First-principles data

Ca₃Cu₂ in P4/mbm, no. 127, zinc substituting for copper (ZnCu), on 1 of 12 sublattice sites by HSE06 → density of states within about 0.4 eV of the Fermi level 0.570 states/eV per atom
GaInMg₁₄ in P4/mmm, no. 123, neutral interstitial nitrogen (Nᵢ), 64-atom supercell, referenced to the pure elements by HSE06 (remark: doubtful: it includes the strain energy of another functional's geometry) → formation energy -1.18 eV
CuPd₂V in P4/mmm, no. 123, (110) surface, 3.8 Å slab by SevenNet-0 (machine-learned potential) → surface energy 1.57 J/m²
Sr4GeTeI2 in P2/m, neutral Ge-on-I antisite (site 1 of 2), 32-atom cell by LDA (remark: doubtful: the moment doesn't fit the electron count, so bands are partly filled on this k-mesh) → net spin moment of the cell 1.845 μB, largest spin moment on one atom 0.687 μB
ZnVO3 in P-1, (001) surface, 10.0 Å film by r2SCAN → theoretical band gap 0.95 eV
HfNiPtZn in F4̄3m, no. 216 by PBEsol → formation energy -0.65 eV per atom
Pd3Tl2S2 in R-3m by r2SCAN → lattice constant a 5.883 Å, lattice constant c 14.17 Å
Al₃Ba₂Ga₄Mg in C222, no. 21, indium substituting for gallium (InGa) (site 3 of 3), on 1 of 12 sublattice sites by r2SCAN → substitution energy 0.12 eV
Co₃Mn₂Ta in Cmmm, no. 65, (010) surface, 18.5 Å slab by PBEsol → magnetic moment 1.52 μB per atom
AlPd₅Sc₂ in Pbam, no. 55, tungsten substituting for scandium (WSc), on 1 of 8 sublattice sites by r2SCAN+SOC → density of states within about 0.4 eV of the Fermi level 0.619 states/eV per atom
Mo₆PdRh₁₁Zr₁₈ in P3̄1m, no. 162 by r2SCAN+rVV10 → density of states within about 0.4 eV of the Fermi level 0.547 states/eV per atom
Ca₂HN in Fd3̄m, no. 227, neutral nitrogen vacancy (VN), 32-atom supercell, referenced to the pure elements by r2SCAN → formation energy 3.53 eV